Computed values

When Pd2SnAs (P21/c) is calculated with DFT (r2SCAN), the formation enthalpy is -0.41 eV atom⁻¹.

We ran DFT (r2SCAN) on YNiP (P63/mmc) and found that its density ρ is 5.87 g/cm³, its E_compound − E_competing phases is -54 meV atom⁻¹, its cohesive energy of the solid is 5.39 eV atom⁻¹ and its density of states at the Fermi level is 0.47 per eV per atom.

When ScSbTe3 (P21/m) is calculated with DD-RSH-CAM with spin-orbit coupling, the computed bandgap is 0.78 eV.

We ran DFT (r2SCAN) on interstitial Cl (Cl_i) in Fe3AlSi2 (P4/mmm) and found that its binding energy (BE) of one additional Cl atom is -6.45 eV, its excess volume of the cell with one added Cl atom over the pristine cell is 21.1 Å3 and its change in total magnetic moment of the cell on adding one Cl atom is 0.00 μ_B.

We ran hybrid DFT (HSE06) on Ca5Ge2N6 (C2/c) and found that its formation enthalpy is -0.76 eV atom⁻¹.

We ran DFT (r2SCAN) on W2Ni21B6 (Fm-3m) and found that its formation enthalpy is -0.22 eV atom⁻¹.

When Zr4BN2 (C2/m) is calculated with DFT (r2SCAN), the density ρ is 6.47 g/cm³, the E_compound − E_competing phases is 62 meV atom⁻¹, the cohesive energy of the solid is 6.83 eV atom⁻¹ and the density of states at the Fermi level is 0.34 per eV per atom.

We ran DFT (PBEsol) on the (010) surface plane of ScO (Pmmn) and found that its surface energy σ is 1.10 J/m2.

When alpha-PbO2-type GeO2 (Pbcn) is calculated with DFT (r2SCAN), the computed bandgap is 2.81 eV. Experiment gives GeO2 (amorphous) an optical gap of 5.63 eV.

We ran r2SCAN+rVV10 on PbCu2Te3 (Imm2) and found that its mean atomic volume is 29.2 Å³ per atom.

When rock-salt CaO is calculated with hybrid DFT (HSE06), the formation enthalpy is -3.00 eV atom⁻¹. As measured, CaO (Fm-3m) has a formation enthalpy of -151.9 kcal/mol, or -3.294 eV/atom (cubic).

We ran DFT (r2SCAN) on NbPd4Pt4 (I4/mmm) and found that its density ρ is 15.70 g/cm³, its E_compound − E_competing phases is -11 meV atom⁻¹, its cohesive energy of the solid is 5.44 eV atom⁻¹ and its density of states at the Fermi level is 0.95 per eV per atom.